First-principles data

compound & symmetry & theory & result \\
\hline
copper palladium sulfide Cu$_{3}$Pd$_{13}$S$_{7}$ & R3m, No. 160 & DFT-r2SCAN & d$_{NN}$(Pd–S) 2.26 Å; d$_{NN}$(Cu–S) 2.41 Å \\
barium platinum ruthenium oxide BaPtRuO$_{6}$ & P312, No. 149 & DFT-r2SCAN & bulk modulus B 98 GPa \\
intermetallic Sr$_{2}$Pt$_{3}$AgIn$_{4}$ & P$\bar{4}$m2, No. 115 & DFT-r2SCAN & mean Sr Bader volume 19.9 Å³; mean Pt Bader volume 29.9 Å³; mean Ag Bader volume 23.2 Å³; mean In Bader volume 21.4 Å³ \\
SrNi2B2 & Cmcm & DFT-r2SCAN & unscreened free-carrier plasma energy ħω_p 2.32 eV; smallest eigenvalue of the unscreened plasma frequency tensor 0.95 eV; lowest bulk plasmon energy 9.26 eV; α$_{s}$ (opaque sample) 60 %; T$_{lum}$ (film thickness 10 nm) 27 %; spectral width of the hyperbolic regime 0.43 eV \\